DFT results

We ran DFT (r2SCAN) on triclinic Na₉Li₄Fe₃Zr₃Ti₅O₂₇ [P1] and found that its calculated density is 3.98 g/cc, its decomposition energy (negative if stable) is 62 meV/atom and its cohesive energy (E_coh) is 5.53 eV atom⁻¹.
We ran DFT (r2SCAN) on AuGeN [P21/m] and found that its calculated density is 10.05 g/cc, its cohesive energy (E_coh) is 4.03 eV atom⁻¹ and its electronic density of states at the Fermi level N(E_F) is 0.146 per eV per atom.
We ran DFT (r2SCAN) on tetragonal TaFe₃ [P4/mmm] and found that its calculated density is 11.29 g/cc, its decomposition energy (negative if stable) is 67 meV/atom, its cohesive energy (E_coh) is 5.48 eV atom⁻¹ and its electronic density of states at the Fermi level N(E_F) is 0.47 per eV per atom.
When orthorhombic Ir₂Si₃ [Pnma] is calculated with DFT (r2SCAN), the calculated density is 10.76 g/cc, the decomposition energy (negative if stable) is 47 meV/atom, the cohesive energy (E_coh) is 6.29 eV atom⁻¹ and the electronic density of states at the Fermi level N(E_F) is 0.12 per eV per atom.
When cubic TiNi₆Si [Fm3̄m] is calculated with DFT (r2SCAN), the calculated density is 8.17 g/cc, the cohesive energy (E_coh) is 5.06 eV atom⁻¹ and the electronic density of states at the Fermi level N(E_F) is 0.252 per eV per atom.
We ran r2SCAN+rVV10 on In2AsN [P3] and found that its calculated density is 6.21 g/cc, its decomposition energy (negative if stable) is 99 meV/atom, its cohesive energy (E_coh) is 3.44 eV atom⁻¹ and its electronic density of states at the Fermi level N(E_F) is 0.01 per eV per atom.
We ran DFT (r2SCAN) on cubic NaCo₃Ru₄O₁₂ [Im3̄] and found that its calculated density is 6.55 g/cc, its decomposition energy (negative if stable) is 47 meV/atom, its cohesive energy (E_coh) is 4.97 eV atom⁻¹ and its electronic density of states at the Fermi level N(E_F) is 0.20 per eV per atom.
We ran DFT (r2SCAN) on triclinic BaIr₂O₅ [P1̄] and found that its calculated density is 9.47 g/cc, its decomposition energy (negative if stable) is 58 meV/atom, its cohesive energy (E_coh) is 5.25 eV atom⁻¹ and its electronic density of states at the Fermi level N(E_F) is 0.28 per eV per atom.
When cubic Cd₄P₂I₃ [Pa3̄] is calculated with DFT (r2SCAN), the calculated density is 5.52 g/cc, the decomposition energy (negative if stable) is 9 meV/atom and the cohesive energy (E_coh) is 2.11 eV atom⁻¹.
When tetragonal Mg₃TaO₅ [I4̄m2] is calculated with DFT (r2SCAN), the calculated density is 5.25 g/cc, the decomposition energy (negative if stable) is 234 meV/atom, the cohesive energy (E_coh) is 5.79 eV atom⁻¹ and the electronic density of states at the Fermi level N(E_F) is 0.09 per eV per atom.
When orthorhombic Mn₃FeIr₂ [Imma] is calculated with DFT (r2SCAN), the calculated density is 12.50 g/cc, the decomposition energy (negative if stable) is 48 meV/atom, the cohesive energy (E_coh) is 5.08 eV atom⁻¹ and the electronic density of states at the Fermi level N(E_F) is 0.50 per eV per atom.
We ran r2SCAN+U on orthorhombic Y₂Cu₂O₅ [Pna2₁] and found that its calculated density is 5.42 g/cc and its decomposition energy (negative if stable) is 20 meV/atom.